DFT results

* bare Cu(111), reaction RuO4 → RuO3* + O* at a full inhibitor layer of (dimethylamino)dimethyl(octyl)silane (bound by SiMe2(nOct)(NMe2) → SiC12H28N* + ½ H2; 1.3 per nm²), less one molecule per cell,, 1.48 nm² cell, gas at 10 Pa: transition-state theory on r2SCAN+rVV10 (remark: not checked against measurements; the product can fall back, so it assumes a further step that takes 1 s; with estimated vibrations) log10 of the net turnover frequency in s⁻¹ at 150 °C, neglecting competing reactions -5.8, log10 of the net turnover frequency in s⁻¹ at 250 °C, neglecting competing reactions -4.5, log10 of the net turnover frequency in s⁻¹ at 350 °C, neglecting competing reactions -3.7
* methyl-terminated amorphous SiO2 with residual OH (2.8 Si-CH3 and 1.4 OH per nm²), a model of SiOCH, reaction O-H* + Ru(cymene)(chd) → O-Ru(cymene)(chd·H)* (Ru(cymene)(chd) = (1,3-cyclohexadiene)(p-cymene)ruthenium), cell footprint 1.45 nm², gas pressure set to 10 Pa: transition-state theory on ωB97M-V//r2SCAN+rVV10 (remark: r2SCAN+rVV10 missed its lab check on sticking probabilities; a lower path may exist; one patch of a glass that a learned potential made; the product can fall back, so it assumes a further step that takes 1 s; the slab may have a lower form) log10 of the net turnover frequency in s⁻¹ at 150 °C, neglecting competing reactions -8.4, log10 of the net turnover frequency in s⁻¹ at 250 °C, neglecting competing reactions -9.9, log10 of the net turnover frequency in s⁻¹ at 350 °C, neglecting competing reactions -10.9, log10 of the net turnover frequency in s⁻¹ at 450 °C, neglecting competing reactions -11.7
* a-Al2O3 (7.2 OH/nm²), reaction Mo(cht)(CO)3 → Mo(cht)(CO)2* + CO (Mo(cht)(CO)3 = tricarbonyl(cycloheptatriene)molybdenum) at a full inhibitor layer of bis(dimethylamino)dimethylsilane (bound by SiMe2(NMe2)2 + H* → SiC4H12N* + C2H7N; 1.8 per nm²), cell footprint 1.11 nm², gas pressure set to 10 Pa: transition-state theory on optB88-vdW//r2SCAN+rVV10 (remark: not checked against measurements; from a constrained structure, not a true saddle; one patch of a glass that a learned potential made; the constraint may raise the top; the slab has a lower form; with estimated vibrations) log10 of the net turnover frequency in s⁻¹ at 150 °C, neglecting competing reactions -22.1, log10 of the net turnover frequency in s⁻¹ at 250 °C, neglecting competing reactions -18.3, log10 of the net turnover frequency in s⁻¹ at 350 °C, neglecting competing reactions -15.7
* clean (0001) facet of Ru, reaction HfCp(NMe2)3 → Hf(C5H5)(NMe2)2* + NMe2* (HfCp(NMe2)3 = (cyclopentadienyl)tris(dimethylamido)hafnium) at a full inhibitor layer of butanoic acid (bound by nPrCOOH → C4H7O2* + ½ H2; 6.3 per nm²), cell footprint 1.57 nm², gas pressure set to 10 Pa: transition-state theory on optB88-vdW//r2SCAN+rVV10 (remark: not checked against measurements; a surface atom is drawn up, over an unknown barrier; an inhibitor lifts off the surface, over an unknown barrier; from a constrained structure, not a true saddle; includes a rearrangement of the surface; its electronic state is in doubt; the final products' energy is unknown; the inhibitors move aside, over an unknown barrier; with estimated vibrations) log10 of the net turnover frequency in s⁻¹ at 150 °C, neglecting competing reactions -67.0, log10 of the net turnover frequency in s⁻¹ at 250 °C, neglecting competing reactions -55.6, log10 of the net turnover frequency in s⁻¹ at 350 °C, neglecting competing reactions -47.7
* pristine (100) surface of TiN, reaction RuO4 → RuO3* + O* at a full inhibitor layer of pyridine (bound by pyridine → C5H4N* + ½ H2; 4.5 per nm²), less one molecule per cell,, cell footprint 1.78 nm², gas pressure set to 10 Pa: transition-state theory on rev-vdW-DF2//r2SCAN+rVV10 (remark: not checked against measurements; its electronic state is in doubt; the product can fall back, so it assumes a further step that takes 1 s; with estimated vibrations) log10 of the net turnover frequency in s⁻¹ at 150 °C, neglecting competing reactions -1.6, log10 of the net turnover frequency in s⁻¹ at 250 °C, neglecting competing reactions -1.1, log10 of the net turnover frequency in s⁻¹ at 350 °C, neglecting competing reactions -0.8
* wurtzite-type CoO(0001) surface with a bridging OH coverage of 5.7 nm⁻² (model of the native oxide of Co), reaction Hacac → acac* + H* (by O-H scission; Hacac = acetylacetone (enol)), cell footprint 1.40 nm², gas pressure set to 10 Pa: transition-state theory on optB88-vdW//r2SCAN+rVV10 (remark: r2SCAN+rVV10 missed its lab check on sticking probabilities; a higher saddle may lie on the way; the product can fall back, so it assumes a further step that takes 1 s; the saddle may be that of another motion; this method nearly closes the oxide's gap) log10 of the net turnover frequency in s⁻¹ at 150 °C, neglecting competing reactions 4.4, log10 of the net turnover frequency in s⁻¹ at 250 °C, neglecting competing reactions 2.4, log10 of the net turnover frequency in s⁻¹ at 350 °C, neglecting competing reactions -0.2, log10 of the net turnover frequency in s⁻¹ at 450 °C, neglecting competing reactions -2.0
* dimerized Si(100)-(2×1) surface saturated with one H atom per dimer atom, reaction Si-H* + HfCp2Me2 → Si-Me* + HfH(C5H5)2Me (HfCp2Me2 = bis(cyclopentadienyl)dimethylhafnium), cell footprint 1.18 nm², gas pressure set to 10 Pa: transition-state theory on HSE06-D3(BJ)//r2SCAN+rVV10 (remark: r2SCAN+rVV10 missed its lab check on sticking probabilities; with estimated vibrations) log10 of the net turnover frequency in s⁻¹ at 150 °C, neglecting competing reactions -8.0, log10 of the net turnover frequency in s⁻¹ at 250 °C, neglecting competing reactions -7.0, log10 of the net turnover frequency in s⁻¹ at 350 °C, neglecting competing reactions -6.3, log10 of the net turnover frequency in s⁻¹ at 450 °C, neglecting competing reactions -5.8
* clean (111) facet of Pt, reaction Hf(NMe2)4 → C8H23HfN4* + H* (by C-H scission; Hf(NMe2)4 = tetrakis(dimethylamido)hafnium) at a full inhibitor layer of acetylacetone (enol) (bound by Hacac → C5H7O2* + ½ H2; 2.4 per nm²), less one molecule per cell,, cell footprint 1.67 nm², gas pressure set to 10 Pa: transition-state theory on rev-vdW-DF2//r2SCAN+rVV10 (remark: not checked against measurements; assumes that the H is carried off; with estimated vibrations) log10 of the net turnover frequency in s⁻¹ at 150 °C, neglecting competing reactions 2.2, log10 of the net turnover frequency in s⁻¹ at 250 °C, neglecting competing reactions 0.6, log10 of the net turnover frequency in s⁻¹ at 350 °C, neglecting competing reactions -0.4